Computed values

PdLi2I6 (P-31m, trigonal) by HISS+SOC => calculated minimum direct band gap 1.155 eV
tetragonal Na$_2$TlPO$_4$ (I-42m), (100) facet, 8.4 Å film by HSE06 => calculated minimum direct band gap 3.200 eV
tetragonal HfSe (I4$_1$md) by HSE12 => calculated minimum direct band gap 0.372 eV
Mo5S7SeTe2 (Cm), sheet, 2 layers by HSE06+D3(BJ) => calculated minimum direct band gap 1.797 eV
rhombohedral YAgOSe (R-3m), (11-20) facet, 9.9 Å film by PBEsol => calculated minimum direct band gap 0.999 eV
orthorhombic TlF (Pmmn), (010) facet, 13.3 Å film by HSE06 => calculated minimum direct band gap 4.625 eV
triclinic HgPF$_6$Br (P1) by HSE06+D3 => calculated minimum direct band gap 3.549 eV
rhombohedral HfS$_2$ (R-3m), 2D sheet, 2 layers by HSE12 => calculated minimum direct band gap 3.303 eV, reciprocal of the direction-averaged inverse hole effective mass 0.260 m_e
monoclinic AgGaSTe (Cc), (010) facet, 8.4 Å film by HSE06 => calculated minimum direct band gap 2.328 eV
triclinic LaSeO$_3$F (P-1), (010) facet, 13.4 Å film by HSE06 => calculated minimum direct band gap 5.683 eV
monoclinic Ge$_5$Si (P2$_1$/m), (010) facet, 8.0 Å film, hydrogen-capped by LDA => calculated minimum direct band gap 1.135 eV
Rb2NbO3F, (100) film, about 10 Å thick by HSEsol => calculated minimum direct band gap 2.522 eV
monoclinic PbSnSTe (P2$_1$/m), (010) facet, 8.6 Å film by GW (G0W0@r2SCAN) => calculated minimum direct band gap 1.996 eV
monoclinic Ga$_5$NPAs$_3$ (Cm), (010) facet, 3.8 Å film by r²SCAN => calculated minimum direct band gap 2.404 eV
monoclinic ordered Cd$_{0.8}$Hg$_{0.2}$Se$_{0.2}$Te$_{0.8}$ (Cm) by HSE06 => calculated minimum direct band gap 0.773 eV
trigonal In$_5$AlAs$_6$ (P31m), (10-10) facet, 19.1 Å film by r2SCAN+D3(BJ) => calculated minimum direct band gap 1.017 eV